At the hybrid DFT (HSE06) level, a manganese-on-zinc substitution in B4 ZnO (charge +1, 4 unpaired electrons) (remark: from a small supercell, whose images affect the defect strongly) shows a shortest Mn–O interatomic distance of 1.86 Å, a bond-stretching force constant k between Mn and its nearest O neighbor of 7.2 eV/Å², a d(Mn–O) for the 2nd–3rd nearest O atoms of 1.90 Å, a Mn–O stretching force constant for the 2nd to 3rd nearest O atoms of 5.9 eV/Å², a separation between manganese and its 4th closest neighboring oxygen atom of 1.98 Å and a bond-stretching force constant k between Mn and its 4th closest O atom of 5.0 eV/Å².
According to hybrid DFT (HSE06), oxygen interstitial (O_i) in a-In-Ga-Zn-O with In:Ga:Zn = 2:1:1 (at a site where it rests at charge 0 as a peroxide ion, with O bonded to Ga at 2.05 Å, In at 2.49 Å, In at 2.60 Å, and O bonded to In at 2.15 Å, In at 2.21 Å) (remark: a learned potential made the glass; not checked against measurements, and a related check on crystals missed; a single hole may be bound too weakly; one site in one model; includes a lasting rearrangement of the glass; a lower form of another sort isn't counted) has an effective correlation energy U of -1.48 eV.
At the PBEsol on HSE06 geometries level, a vanadium-on-tin substitution in tetragonal rutile SnO₂ (charge 0, spin 1/2, about D2h symmetry, nucleus: O with 3 Sn at 2.05 to 2.07 Å, 3.8 Å from the atom with the most spin, mean of 4 alike) shows an isotropic part of the ¹⁷O hyperfine tensor of -16.7 MHz, an electron–nuclear dipolar coupling constant T for ¹⁷O (A∥ = A_iso + 2T) of -0.33 MHz, a CQ(¹⁷O) of 6.51 MHz and a spin-up minus spin-down electron count in the atom's Voronoi cell of 0.004 electrons.
At the HSE06 on r2SCAN geometries level, an O atom (bonded to 2 In and 2 Zn; 3.00 Å from the defect) at interstitial H (charge -1; as a hydroxyl; nearest metals Zn at 2.4 Å, Zn at 2.4 Å, Zn at 2.6 Å, Zn at 2.8 Å and In at 2.9 Å) in amorphous In-Zn oxide (In:Zn = 1:5) (remark: such values missed their lab check; a learned potential made the glass; it may ionize in a larger cell; metals trap two of the electrons, and in HSE06 such forms are almost never as stable as charge +1) shows a C_Q (e²qQ/h) of ¹⁷O of 3.01 MHz.
At the rev-vdW-DF2 level, the reaction Ni(Cp)* → Ni* + (Cp)* on Al-terminated Ni2Al3(10-11) (remark: a much lower path may exist) shows a Ni-C bond length in the transition state (breaking bond) of 2.28 Å, an imaginary frequency of the transition state (magnitude, rigid slab) of 76 1/cm, a Bader charge on the adsorbate in the transition state (net) of -3.58 e and a change in forward activation energy on including zero-point energy of -0.13 eV.
At the rev-vdW-DF2 level, Zr(C₂H₄)F₃ adsorbed on Al-terminated D023-ZrAl₃(110) (remark: this method missed its lab check) shows a formation energy (reference phases: Zr(s), CH₄(g), HF(g), H₂(g)) of -5.22 eV.
According to RPBE//rev-vdW-DF2, the reaction Ni(CH2CHCH2)2(g) + 4 SiH4(g) → NiSi2(s) + 2 SiH3CH2CHCH2(g) + 5 H2(g) (remark: this method missed its lab check, putting depositions too far uphill) has an electronic energy change of the reaction, ΔE of -1.97 eV, a reaction Gibbs energy at 200 °C with all gaseous species at partial pressures of 1 bar of -3.14 eV, a reaction Gibbs energy at 300 °C with all gaseous species at partial pressures of 1 bar of -3.37 eV and a reaction Gibbs energy at 400 °C with all gaseous species at partial pressures of 1 bar of -3.61 eV.
At the hybrid DFT (HSE06) level, V_Al near the SiO₂/Al₀.₂₅Ga₀.₇₅N interface on the polar faces of Al₀.₂₅Ga₀.₇₅N (5.8 Å into the Al0.25Ga0.75N from interface 1, the metal face, (0001), of Al0.25Ga0.75N against SiO2, at a site bonded to 4 N) (remark: one site in one model; this method missed its lab check) shows a Fermi contact coupling of 14N at the atom carrying the most spin, charge state -2 of 39.4 MHz.
At the rev-vdW-DF2 level, solid Cr(C10H16Si)(CO)3 (C10H16Si has SMILES Cc1ccc([Si](C)(C)C)cc1) (molecular crystal, space group P21/c, 4 formula units per primitive cell) (remark: this method missed its lab check on differences between like compounds; this functional's sublimation energies depend on the pseudopotentials) shows a static energy of sublimation ΔE_sub, phonons and molecular vibrations excluded of 120.3 kJ mol⁻¹, a sublimation enthalpy at 298 K from the static energy with a −2RT correction of 115.3 kJ mol⁻¹, an intermolecular cohesive energy (molecules fixed in their crystal conformation) of 123.7 kJ mol⁻¹ and a molecular relaxation energy (gas-phase minimum minus isolated molecule at its crystal geometry) of -3.5 kJ mol⁻¹.
At the r2SCAN with HSE06 band edges level, a tantalum-on-aluminum substitution in Ga₃AlP₄ (P4̄3m) (an ordered alloy) (remark: such peaks were too low in GaN) shows an emission peak energy for radiative electron capture in charge state +1 of 1.23 eV.
According to RPBE on r2SCAN geometries, vacancy-mediated migration of zirconium in Mo₃Si (Pm3̄n) (on Mo's site, paired with a vacancy of Mo) (remark: the same calculation in r2SCAN missed its lab check) has an extrinsic diffusion activation energy (fixed vacancy concentration) of 2.80 eV.
At the RPBE level, a single Pt adatom on Cu(100) under 3% of biaxial tension (remark: the same calculation in r2SCAN+rVV10 missed its lab check on metal adatoms) shows an adsorption energy referenced to the isolated gas-phase atom (negative if bound) of -4.464 eV.
At the r2SCAN+rVV10 on rescaled rev-vdW-DF2 geometries level, the Si/Ti-terminated C54-TiSi₂(131) surface with one top-plane Ti atom replaced by Sc (axes a < b < c) (remark: the same calculation in rev-vdW-DF2 missed its lab check on pure metals) shows a substitutional energy of Sc at the Ti site (μ_Sc and μ_Ti from the pure solids) of -0.48 eV and a segregation energy E_seg with respect to the same type of site at a depth of 4.6 Å (negative if this site is favoured) of -1.29 eV.
At the hybrid DFT (HSE06) level, a zinc interstitial in BiSbTe₃ (P2/m) (an ordered alloy) shows a distance between Zn and its nearest neighbor Te in the +2 charge state of 2.56 Å and a distance between Zn and its nearest neighbor Sb in the 0 charge state of 2.62 Å.
At the rev-vdW-DF2//r2SCAN+rVV10 level, the etch reaction HfF4(s) + DME(g) → HfF4(DME)(g) (DME = 1,2-dimethoxyethane) of HfF₄ bulk (C2/c) (remark: only r2SCAN+rVV10 has a lab check's verdict) shows an overall reaction energy, normalized per atom removed of 0.75 eV.
At the r2SCAN + a Boltzmann size-effect model level, CaAg2 (Imma) ((011) top surface, current in that plane and perpendicular to [100], single crystal with fully diffuse surfaces) (remark: not checked against measurements; its bulk resistivity comes from a calculation that missed its lab check) shows a resistivity at 295 K for a film thickness of 5 nm of 24.2 μΩ cm, a resistivity at 295 K for a film thickness of 10 nm of 17.1 μΩ cm and a resistivity at 295 K for a film thickness of 20 nm of 13.1 μΩ cm.
According to LC-ωPBE-D3(BJ)/SMD//B3LYP-D4, the aqueous cleavage of the Hf-O bond of Hf(OH)3-OAl(OH)2(H2O) (a cluster model of doped or mixed HfO2) by F⁻ (3 further explicit waters, etchant at 1 mol/L, a path on which the metal first binds the new group) (remark: this method missed its lab check; the change with temperature is unreliable; the metal has fewer neighbors than in many solids, so may react far more easily than its film; the metal may hold too few waters; ωB97M-V's barriers on metals are below measured ones; forms with a further bridge, which can be much lower, were left out) has a log10 of the pseudo-first-order Eyring rate constant per bond in s⁻¹ at 80 °C and 1 mol/L etchant of 4.6.
At the r2SCAN+rVV10 level, V_O near an interface of the Al-doped HfO₂/SiO₂/Si(001) stack (0.8 Å into the amorphous SiO2 from interface 2, the first interface of SiO2 with HfO2, total charge 0, reaction: Si-Si + H2 → Si-H + H-Si) (remark: one path at one site in one model; may include a change elsewhere in the stack; not checked against measurements) shows a forward activation energy of 2.63 eV, an Ea,rev of 2.89 eV and an energy of reaction (final minus initial state) of -0.26 eV.
At the PBEsol on HSE06 geometries level, Ca on Zr's site next to F on O's site in monoclinic ZrO2 (P21/c) (charge 0, spin 1/2, on the O site with 3 Zr at a mean 2.09 Å, about C1 symmetry, nucleus: Zr with 7 O at 1.99 to 2.35 Å, 2.14 Å from the atom with the most spin) (remark: this charge is never the stable one; the isotropic part is numerically unsure by about 3 MHz; the isotropic part lacks core polarization) shows a ⁹¹Zr isotropic hyperfine coupling constant of 8.64 MHz.
At the rev-vdW-DF2 level, the reaction Ir(MeCp)(chd)* → Ir(cyclo[C(CH2)CHCHCHCH])(chd)* + H* on Ir(100) (chd: 1,3-cyclohexadiene) (remark: this method missed its lab check) shows a transition-state level on the energy profile, with the gas-phase reactant as zero of -3.84 eV.
At the r2SCAN+rVV10 on rescaled PBEsol geometries level, the (110) surface plane of Rh (Fm3̄m) (unreconstructed) (remark: not checked against measurements) shows a surface formation energy of 3.01 J m-2.
According to PBE0-D3(BJ)//ωB97X-D3(BJ), the reactant complex of the gas-phase abstraction Ta((CH3)3CN)(N(CH3)2)3 + CH3 → Ta(CH3C(CH2)(CH3)N)(N(CH3)2)3 + CH4 (doublet) (remark: not checked against measurements) has a ΔH(298 K) relative to separated reactants of -5.2 kJ mol⁻¹.
At the PBEsol ΔSCF on r2SCAN geometries level, the beryllium–oxygen complex (Be_Si–O_C) in 4H-SiC (P6₃mc) (4H polytype, charge 0, on the C site with 4 Si at 1.88 to 1.90 Å and the Si site with 4 C at 1.88 to 1.89 Å, atom: O with 3 Si at 1.86 Å, part of the defect) (remark: such values missed their lab check) shows an O 1s binding energy minus that of oxygen substituting for carbon in charge state +2 of -0.98 eV.
According to DFT (r2SCAN), carbon diffusing interstitially in Re (P6₃/mmc) (remark: this method missed its lab check on diffusivities) has a migration energy for three-dimensional diffusion excluding zero-point energy of 2.87 eV and a ZPE-corrected migration barrier for 3D diffusion of 2.82 eV.